DFT results

At the r²SCAN+rVV10 level, the band of the Hf-O stretch of OH bonded to Hf (one mode per cell) at the reacting site after the step (O)2HfCl2* + H2O → (O)2HfCl(OH)* + HCl (earlier: HfCl4 binds at O-H and loses Cl as HCl, then the grafted group loses Cl as HCl to another O-H) on amorphous SiO2 surface carrying 4.1 × 10¹⁴ OH/cm² (supercell cross-section 1.5 nm²) (remark: not checked against measurements; one small patch, and a learned potential made the glass; the product may have lower forms; less sure, as it couples to atoms that were held) shows an infrared band strength per cell for out-of-plane polarisation of 130 km/mol.
At the DFT-PBEsol level, the band of the bend of CH bonded to two C and Hf (the 2nd highest in wavenumber of 6 such; one mode per cell) at the reacting site after the step HfCp(NMe2)3 → Hf(C5H5)(NMe2)2* + NMe2* on bare Si(100), with buckled dimers (p(2×2)) (1.2 nm² cell) (remark: not checked against measurements; the product may have lower forms; rough, from few k-points) shows a sum of the two in-plane components of the infrared intensity per cell of 1.8 km/mol.
According to r²SCAN+rVV10, the band of the O-H stretch of weakly hydrogen-bonded OH bonded to Ga (one mode per cell) at the reacting site before the step O-H* + SiH3(NiPr2) → O-SiH3* + HNiPr2 on amorphous InGaZnO4 surface carrying 6.9 × 10¹⁴ OH/cm² (supercell cross-section 1.2 nm²) (remark: not checked against measurements; one small patch, and a learned potential made the glass) has an infrared band strength per cell for out-of-plane polarisation of 0.8 km/mol.